- Ni16GaSi31 [I-43m]: r²SCAN G 60 GPa, elastic modulus (E) 160 GPa
- LiCaP [Pnma]: r²SCAN calculated E_gap 1.66 eV
- rhombohedral thallium indium diselenide [R-3m]: HSE06 calculated min. direct gap 1.09 eV, calculated band gap in the presence of spin-orbit coupling 0.34 eV [experiment: TlInSe2 (I4/mcm): band gap = 1.21 eV (single crystal, indirect); TlInSe2 (TlSe type, I4/mcm): smallest direct gap = 1.36 eV (single crystal, forbidden direct transition, extrapolated to zero pressure, optical absorption)]
- tetragonal CuGaHfS4 [P4_122]: HSE06 calculated E_gap 1.39 eV
- KNaGa2Ti4O12 [P21/m]: r²SCAN density ρ 3.85 g/cc, formation energy with respect to competing phases 40 meV per atom, cohesion energy 5.84 eV/atom
- RaBaAlNbO6 [F-43m]: r²SCAN G 97 GPa, elastic modulus (E) 246 GPa
- rhombohedral Al2Ni3Si3 [R3m]: r²SCAN ΔH_f -0.51 eV/atom
- (103) tetragonal ordered Hf0.5Zr0.5Os2Si surface [P4/mmm]: r²SCAN surface energy σ 2.65 J/m2
- (0001) rhombohedral HgN3Zr4 surface [R-3m]: r²SCAN surface energy σ 1.66 J/m2
- tetragonal Hg6Se8Si [P-42m]: r2SCAN+rVV10 G 13 GPa, elastic modulus (E) 36 GPa
- tetragonal Al5SiTi2 [P-4m2]: r²SCAN G 105 GPa, elastic modulus (E) 245 GPa
- tetragonal ordered Mg0.75Zn0.25O [I4/mmm]: r2SCAN+U, scaled to measurement Mn²⁺ luminescence energy from r2SCAN+U 1.67 eV
- hexagonal Ag2GaO3 [P6_3/mcm]: r²SCAN compression modulus 142 GPa
- trigonal AlSi2Te [P-3m1]: HSE06 calculated E_gap 1.38 eV
- orthorhombic Cs2F2O11Sr3Ti4 [Amm2]: HSE06 calculated min. direct gap 4.00 eV
- rhombohedral Al4GeSe2 [R-3m]: r²SCAN G 17 GPa, elastic modulus (E) 43 GPa